crystal  symmetry  method  result
Cs₃ScS₃  No. 12  r2SCAN with spin–orbit coupling  valence-band spin-splitting energy 0.00 meV; α (VB spin splitting) 0.00 eV Å; spin splitting of the conduction band 0.00 meV; coefficient α of the linear-in-k spin splitting in the conduction band 0.00 eV Å
KLiN₂H₄S₂O₆  No. 4  r2SCAN with spin–orbit coupling  valence-band spin-splitting energy 0.00 meV; spin splitting of the conduction band 0.00 meV
BaSiP2  C2/c  r2SCAN with spin–orbit coupling  valence-band spin-splitting energy 0.00 meV; α (VB spin splitting) 0.00 eV Å; spin splitting of the conduction band 0.00 meV; coefficient α of the linear-in-k spin splitting in the conduction band 0.00 eV Å
MgGeTe₂  No. 166  r2SCAN with spin–orbit coupling  valence-band spin-splitting energy 0.00 meV; α (VB spin splitting) 0.00 eV Å; spin splitting of the conduction band 0.00 meV; coefficient α of the linear-in-k spin splitting in the conduction band 0.00 eV Å
Mg₂IrH₅  No. 107  r2SCAN with spin–orbit coupling  valence-band spin-splitting energy 41 meV; α (VB spin splitting) 0.48 eV Å; spin splitting of the conduction band 0.00 meV
beta-Sn2P2O7  P-1  r2SCAN with spin–orbit coupling  valence-band spin-splitting energy 0.00 meV; α (VB spin splitting) 0.00 eV Å; spin splitting of the conduction band 0.00 meV; coefficient α of the linear-in-k spin splitting in the conduction band 0.00 eV Å
C₆H₉N₅Pd  No. 2  r2SCAN with spin–orbit coupling  valence-band spin-splitting energy 0.00 meV; α (VB spin splitting) 0.00 eV Å; spin splitting of the conduction band 0.00 meV; coefficient α of the linear-in-k spin splitting in the conduction band 0.00 eV Å
RaB12H12  P31c  r2SCAN with spin–orbit coupling  valence-band spin-splitting energy 0.00 meV; spin splitting of the conduction band 0.00 meV
C₁₉H₁₅BrO₃  No. 2  r2SCAN with spin–orbit coupling  valence-band spin-splitting energy 0.00 meV; α (VB spin splitting) 0.00 eV Å; spin splitting of the conduction band 0.00 meV; coefficient α of the linear-in-k spin splitting in the conduction band 0.00 eV Å
FrPd₂O₃  No. 166  r2SCAN with spin–orbit coupling  valence-band spin-splitting energy 0.00 meV; α (VB spin splitting) 0.00 eV Å; spin splitting of the conduction band 0.00 meV; coefficient α of the linear-in-k spin splitting in the conduction band 0.00 eV Å
MgAl₂Cl₈  No. 15  r2SCAN with spin–orbit coupling  valence-band spin-splitting energy 0.00 meV; α (VB spin splitting) 0.00 eV Å; spin splitting of the conduction band 0.00 meV; coefficient α of the linear-in-k spin splitting in the conduction band 0.00 eV Å
C6H12O4  P2/c  r2SCAN with spin–orbit coupling  valence-band spin-splitting energy 0.00 meV; α (VB spin splitting) 0.00 eV Å; spin splitting of the conduction band 0.00 meV; coefficient α of the linear-in-k spin splitting in the conduction band 0.00 eV Å
AgBePO₄  No. 82  r2SCAN with spin–orbit coupling  valence-band spin-splitting energy 59 meV; spin splitting of the conduction band 0.00 meV
CsTlCeCl6  P-31c  r2SCAN with spin–orbit coupling  valence-band spin-splitting energy 0.00 meV; α (VB spin splitting) 0.00 eV Å; spin splitting of the conduction band 0.00 meV; coefficient α of the linear-in-k spin splitting in the conduction band 0.00 eV Å
Zn₃PCl₃  No. 6  r2SCAN with spin–orbit coupling  valence-band spin-splitting energy 0.00 meV; spin splitting of the conduction band 0.00 meV
FrNb(PO4)2  C2/m  r2SCAN with spin–orbit coupling  valence-band spin-splitting energy 0.00 meV; α (VB spin splitting) 0.00 eV Å; spin splitting of the conduction band 0.00 meV; coefficient α of the linear-in-k spin splitting in the conduction band 0.00 eV Å
Ba₂Mg₁₂Ge₇  No. 147  r2SCAN with spin–orbit coupling  valence-band spin-splitting energy 0.00 meV; α (VB spin splitting) 0.00 eV Å; spin splitting of the conduction band 0.00 meV; coefficient α of the linear-in-k spin splitting in the conduction band 0.00 eV Å
CeAgVO₅  No. 15  r2SCAN with spin–orbit coupling  valence-band spin-splitting energy 0.00 meV; α (VB spin splitting) 0.00 eV Å; spin splitting of the conduction band 0.00 meV; coefficient α of the linear-in-k spin splitting in the conduction band 0.00 eV Å
ordered Cs₀.₈Rb₀.₂F  No. 87  r2SCAN with spin–orbit coupling  valence-band spin-splitting energy 0.00 meV; α (VB spin splitting) 0.00 eV Å; spin splitting of the conduction band 0.00 meV; coefficient α of the linear-in-k spin splitting in the conduction band 0.00 eV Å
AgAtCl₂  No. 12  r2SCAN with spin–orbit coupling  valence-band spin-splitting energy 0.00 meV; α (VB spin splitting) 0.00 eV Å; spin splitting of the conduction band 0.00 meV; coefficient α of the linear-in-k spin splitting in the conduction band 0.00 eV Å
CsCuPSe3  P21/c  r2SCAN with spin–orbit coupling  valence-band spin-splitting energy 0.00 meV; α (VB spin splitting) 0.00 eV Å; spin splitting of the conduction band 0.00 meV; coefficient α of the linear-in-k spin splitting in the conduction band 0.00 eV Å
ordered K₀.₈Na₀.₂H  No. 166  r2SCAN with spin–orbit coupling  valence-band spin-splitting energy 0.00 meV; α (VB spin splitting) 0.00 eV Å; spin splitting of the conduction band 0.00 meV; coefficient α of the linear-in-k spin splitting in the conduction band 0.00 eV Å
Th(HPO₃)₂  No. 164  r2SCAN with spin–orbit coupling  valence-band spin-splitting energy 0.00 meV; α (VB spin splitting) 0.00 eV Å; spin splitting of the conduction band 0.00 meV; coefficient α of the linear-in-k spin splitting in the conduction band 0.00 eV Å
Bi₂Te₃  No. 12  r2SCAN with spin–orbit coupling  valence-band spin-splitting energy 0.00 meV; α (VB spin splitting) 0.00 eV Å; spin splitting of the conduction band 0.00 meV; coefficient α of the linear-in-k spin splitting in the conduction band 0.00 eV Å
K₅Tl(CO₃)Se₃  No. 2  r2SCAN with spin–orbit coupling  valence-band spin-splitting energy 0.00 meV; α (VB spin splitting) 0.00 eV Å; spin splitting of the conduction band 0.00 meV; coefficient α of the linear-in-k spin splitting in the conduction band 0.00 eV Å
Te₂Se  No. 186  r2SCAN with spin–orbit coupling  valence-band spin-splitting energy 87 meV; spin splitting of the conduction band 150 meV; coefficient α of the linear-in-k spin splitting in the conduction band 2.3 eV Å
Rb₂MgHf₂Se₆  No. 12  r2SCAN with spin–orbit coupling  valence-band spin-splitting energy 0.00 meV; α (VB spin splitting) 0.00 eV Å; spin splitting of the conduction band 0.00 meV; coefficient α of the linear-in-k spin splitting in the conduction band 0.00 eV Å
Ba₄RhNBr₂  No. 10  r2SCAN with spin–orbit coupling  valence-band spin-splitting energy 0.00 meV; α (VB spin splitting) 0.00 eV Å; spin splitting of the conduction band 0.00 meV; coefficient α of the linear-in-k spin splitting in the conduction band 0.00 eV Å
LiAuCl₄  No. 15  r2SCAN with spin–orbit coupling  valence-band spin-splitting energy 0.00 meV; α (VB spin splitting) 0.00 eV Å; spin splitting of the conduction band 0.00 meV; coefficient α of the linear-in-k spin splitting in the conduction band 0.00 eV Å
NH₄BePO₄  No. 33  r2SCAN with spin–orbit coupling  valence-band spin-splitting energy 0.00 meV; spin splitting of the conduction band 0.00 meV
Cu3PSe2S2  Pmn21  r2SCAN with spin–orbit coupling  valence-band spin-splitting energy 7 meV; α (VB spin splitting) 0.10 eV Å; spin splitting of the conduction band 0.00 meV; coefficient α of the linear-in-k spin splitting in the conduction band 0.13 eV Å
Tl2PdI2Cl4  C2/m  r2SCAN with spin–orbit coupling  valence-band spin-splitting energy 0.00 meV; α (VB spin splitting) 0.00 eV Å; spin splitting of the conduction band 0.00 meV; coefficient α of the linear-in-k spin splitting in the conduction band 0.00 eV Å